Simulation summary

| formula | case | theory | remark | result |
|---|---|---|---|---|
| aqueous-phase scission of the indium–oxygen bond in In(OH)2(H2O)-OIn(OH)2(H2O) (a molecular model for In2O3) by the H2PO4⁻ ion | 3 further explicit waters, etchant at 1 mol/L, an alternative to the lowest path found, a path on which the metal first binds the new group | r2SCAN-D4/SMD//B3LYP-D4 | this method missed its lab check; the metal has fewer neighbors than in many solids, so may react far more easily than its film; the metal may hold too few waters; ωB97M-V's barriers on metals are below measured ones; forms with a further bridge, which can be much lower, were left out | effective activation Gibbs energy at 25 °C (maximum rise above the lowest preceding minimum, reactants included) 52.3 kJ/mol |
| aqueous cleavage of the Si-O bond of Si(OH)-O at a corner of the cube Si8O12, whose other corners bear H (a cluster model of SiO2) by HF with H3O⁺ | 3 further explicit waters, etchant at 1 mol/L, its parts already together, associative path | LC-ωPBE-D3(BJ)/SMD//B3LYP-D4 | this method missed its lab check | effective activation Gibbs energy at 25 °C (maximum rise above the lowest preceding minimum, reactants included) 77.5 kJ/mol; decadic logarithm of the Eyring–Polanyi rate per bond in s⁻¹ at 25 °C with the pre-formed etchant complex at 1 mol dm⁻³ -0.8 |
| Ga(OH)F(H2O)–NHGa(OH)2(H2O) + H2O (aqueous Ga–N cleavage, GaN cluster model) | 3 further explicit waters, in pure water, hydrolysis | ωB97M-V/C-PCM//B3LYP-D4 | this method missed its lab check; the metal has fewer neighbors than in many solids, so may react far more easily than its film; the metal may hold too few waters; ωB97M-V's barriers on metals are below measured ones; forms with a further bridge, which can be much lower, were left out | effective activation Gibbs energy at 25 °C (maximum rise above the lowest preceding minimum, reactants included) 44.3 kJ/mol; decadic logarithm of the Eyring–Polanyi rate per bond in s⁻¹ at 25 °C in neat water 5.0 |
| the aqueous cleavage of the Ge-Si bond of Ge(OH)-Si at a corner of a ten-atom cage cut from silicon and capped with H, as on a (111) face, with Si elsewhere (a cluster model of SiGe) by HF | 3 further explicit waters, etchant at 1 mol/L, a second alternative to the lowest path found, direct path with no adduct | ωB97M-V/C-PCM//B3LYP-D4 | this method missed its lab check; rough, as a constrained structure stands in for a saddle; ωB97M-V's barriers for Ge and SiGe are far above those from measured etch rates | effective activation Gibbs energy at 25 °C (maximum rise above the lowest preceding minimum, reactants included) 165.1 kJ/mol |
| the aqueous cleavage of the Si-O bond of Si(OH)F2-OH by two HF | 3 further explicit waters, etchant at 1 mol/L, its parts already together, an alternative to the lowest path found, associative path | r2SCAN-D4/SMD//B3LYP-D4 | this method missed its lab check | effective activation Gibbs energy at 25 °C (maximum rise above the lowest preceding minimum, reactants included) 32.7 kJ/mol |
| Si(OH)F2–OSiH3 + H2O (aqueous Si–O cleavage, SiO2 cluster model) | 6 further explicit waters, in pure water, associative path | r2SCAN-D4/SMD//B3LYP-D4 | this method missed its lab check | effective activation Gibbs energy at 25 °C (maximum rise above the lowest preceding minimum, reactants included) 27.2 kJ/mol; decadic logarithm of the Eyring–Polanyi rate per bond in s⁻¹ at 25 °C in neat water 8.0 |
| aqueous cleavage of the Si-O bond of SiH(SiH3)2-OH (a cluster model of silicon) by OH⁻ | 3 further explicit waters, etchant at 1 mol/L, associative path | ωB97M-V/C-PCM//B3LYP-D4 | this method missed its lab check | effective activation Gibbs energy at 25 °C (maximum rise above the lowest preceding minimum, reactants included) 50.2 kJ/mol; log10 k (Eyring, per bond, k in s⁻¹, 25 °C, 1 M etchant) 4.0 |
| Ge(GeH3)2(OH)-GeH3 + H2SO5 reaction in water (Ge–Ge bond oxidation, Ge cluster model) | 3 further explicit waters, etchant at 1 mol/L, its parts already together, one-step oxidation | ωB97M-V/C-PCM//B3LYP-D4 | this method missed its lab check; B3LYP-D4 and ωB97M-V disagree, so the saddle may be misplaced; probably too high, as this functional overestimates saddles with a long O-O bond; ωB97M-V's barriers for Ge and SiGe are far above those from measured etch rates | effective activation Gibbs energy at 25 °C (maximum rise above the lowest preceding minimum, reactants included) 117.9 kJ/mol; decadic logarithm of the Eyring–Polanyi rate per bond in s⁻¹ at 25 °C with the pre-formed etchant complex at 1 mol dm⁻³ -7.9 |